Simulation summary

- CsNaSiS3 (space group P-1): r2SCAN+rVV10 unsigned quadrupole coupling constant (QCC) of Na 1.56 MHz, maximum sodium nuclear quadrupole resonance (NQR) frequency 0.780 MHz, zz component of the Si electric-field-gradient tensor in its principal axis system -3.64 ×10²¹ V/m², ηQ(Si) 0.83
- L21 Co2NbGa: r2SCAN interband ε2 at 0.5 eV 12, interband ε2 at 0.75 eV 13, interband ε2 at 1 eV 12, interband ε2 at 1.25 eV 12, interband ε2 at 1.5 eV 9.9, interband ε2 at 2 eV 18
- Cs2UOCl5 (space group I4mm): HSE06 theoretical minimum direct band gap 3.71 eV
- tetragonal Ba3Lu2O5Se (space group P4/mmm, tetragonal): r2SCAN elastic tensor component C11 161 GPa, elastic tensor component C12 81.8 GPa, elastic tensor component C13 46.3 GPa, elastic tensor component C33 90.0 GPa, elastic tensor component C44 26.2 GPa, elastic tensor component C66 65.2 GPa
- tetragonal SrPbCl4 (space group I41/amd, tetragonal): r2SCAN+rVV10 atomic volume 28.0 Å^3/atom
- orthorhombic lanthanum orthoniobate (space group Cmc21, orthorhombic): r2SCAN shifted to the HSE06 gap refractive index in the long-wavelength limit 2.17, ion-clamped dielectric constant 4.69, optical constant n at 589 nm 2.23, long-wavelength Δn 0.035, 589 nm birefringence 0.045, Abbe number Vd 28 [experiment: LaNbO4 (C2/c): refractive index 2.2 (at 589 nm, greatest principal value)]
- trigonal RbInUCl6 (space group P-31c, trigonal): r2SCAN+U spontaneous magnetization 0.070 T
- cubic thulium stannate (space group Fd-3m, cubic): r2SCAN shear modulus G 107 GPa, Young's modulus (Y) 271 GPa, Poisson's ratio ν 0.27, D_calc 8.36 g/cm³, inverse volume compressibility 194 GPa, universal elastic anisotropy (AU) 0.06